First-principles data

With DFT-PBE, we obtain for a (010)-oriented surface of Cd5HgS6 [Cm, monoclinic] (film thickness 18.9 Å) an IP of 5.84 eV.

With PBEsol+D3(BJ), we obtain for a sheet of InS [C2/m] (1 layer) an IP of 5.80 eV.

When SiO2 (amorphous) is measured, the ionisation energy is 9.4 eV. Calculations on a (010)-oriented surface of SiO2 [Pna21, orthorhombic] (film thickness 14.1 Å) with DFT-PBEsol yield an IP of 8.02 eV.

Calculations on the (010) surface of Sn2Ge2C [Cm] (5.9 Å film) with DFT-PBE yield an IP of 4.32 eV.

Experimentally, ZnO (P63mc) has an ionisation energy of 7.82 eV (photoemission threshold). Calculations on the (001) surface of rock-salt ZnO [Fm-3m] (8.7 Å film) with DFT-PBE yield an IP of 5.21 eV.

Calculations on a (11-20)-oriented surface of ordered Cd0.5Zn0.5Se [P3m1, trigonal] (film thickness 8.3 Å) with DFT-PBEsol yield an IP of 5.84 eV.

With DFT-PBE, we obtain for a (11-20)-oriented surface of CuPt-ordered In0.5Ga0.5Sb (film thickness 4.5 Å) an IP of 4.83 eV.

Calculations on a (010)-oriented surface of BaPCl [Cc, monoclinic] (film thickness 4.7 Å) with HSE06@PBE yield an IP of 4.20 eV.

With HSE06@PBE, we obtain for a (010)-oriented surface of Al3NPAs [Imm2, orthorhombic] (film thickness 7.4 Å) an IP of 5.21 eV.

Calculations on a sheet of BiSbTe3 with DFT-PBE yield an IP of 5.09 eV.

With DFT-PBE, we obtain for a (010)-oriented surface of BaNCSCl [P21/m, monoclinic] (film thickness 4.6 Å) an IP of 6.42 eV.

With PBE+D3(BJ), we obtain for a sheet of Bi2InSbS2Te4 [Pm, monoclinic] (layer count 1) (remark: doubtful) an IP of 5.16 eV.

In the lab, CdS (phase not stated) shows an ionisation energy of 6.7 eV (single crystal, (110) face, 1x1 surface). With DFT (LDA), we obtain for a (110)-oriented surface of zincblende CdS (film thickness 6.2 Å) an IP of 5.91 eV.

Calculations on a sheet of ordered Hf0.5Zr0.5S1.25Se0.75 [Cm, monoclinic] (layer count 1) with PBE+D3(BJ) yield an IP of 5.85 eV.

With hybrid DFT (HSE06), we obtain for a sheet of ordered SnPtSe2.5S1.5 (remark: doubtful) an IP of 6.04 eV.

Calculations on the (100) surface of Ga2PSb [Pmn21] (8.3 Å film) with hybrid DFT (HSE06) yield an IP of 5.49 eV.

Calculations on a (100)-oriented surface of matlockite (PbFCl) [P4/nmm, tetragonal] (film thickness 8.1 Å) with RPBE yield an IP of 6.73 eV.

Calculations on a (010)-oriented surface of ScCu2InO4 [C2/m, monoclinic] (film thickness 8.1 Å) with MS2 yield an IP of 4.21 eV.

Calculations on a (11-20)-oriented surface of SbAs [R3m, rhombohedral] (film thickness 10.1 Å) with AM05 yield an IP of 4.58 eV.

With hybrid DFT (HSE06), we obtain for a sheet of SiSSe [P3m1, trigonal] (layer count 1) (remark: doubtful) an IP of 6.40 eV.

Experiment gives the (110) surface of AlSb (F-43m) an ionisation energy of 5.15 eV (single crystal, (110) face, photoelectric threshold). Calculations on a (110)-oriented surface of B3 AlSb (film thickness 8.7 Å) with PBEsol+D3 yield an IP of 4.87 eV.

With DFT (r2SCAN), we obtain for a (11-20)-oriented surface of Y2OTe2 [P-6m2, hexagonal] (film thickness 8.0 Å) an IP of 4.44 eV.

With DFT (LDA), we obtain for a (110)-oriented surface of 3C-SiC (H-terminated 10.8 Å slab) an IP of 5.05 eV.

With DFT-PBEsol, we obtain for a (11-20)-oriented surface of KLuS2 [R-3m, rhombohedral] (film thickness 4.0 Å) an IP of 5.29 eV.